DFT results

With r2SCAN+rVV10, we obtain for the reaction Hf(NEtMe)4 → Hf(NEtMe)3* + NEtMe* (Hf(NEtMe)4 = tetrakis(ethylmethylamido)hafnium) on amorphous InGaZnO4 with 6.9 OH per nm² (2.33 nm² cell) (remark: one patch of a glass that a learned potential made; the slab has a lower form) a Hf-O distance at the transition state (a bond that the reaction forms) of 2.22 Å, a N-Zn distance at the transition state (a bond that the reaction forms) of 3.31 Å, a Hf-N distance at the transition state (a bond that the reaction breaks) of 3.20 Å and a lower bound on the transition state's imaginary frequency of 37 cm-1.
Calculations on the reaction HfCp(OMe)3 → Hf(C5H5)(OMe)2* + OMe* (HfCp(OMe)3 = (cyclopentadienyl)trimethoxohafnium) on disordered RuO₂ on Ru(0001) with an OH density of 3.8 nm⁻² (ruthenium native-oxide model) (simulation cell cross-section 1.57 nm²) with r2SCAN+rVV10 (remark: one patch of a glass that a learned potential made; the saddle may be that of another motion) yield a Hf-O distance at the transition state (a bond that the reaction breaks) of 3.52 Å and a lower bound on the transition state's imaginary frequency of 35 cm-1.